First-principles data

Task: estimate the WC result for Mo3 W4 (#12).
Answer: electronic DOS in a window of about ±0.4 eV centered on the Fermi energy 0.552 states/eV per atom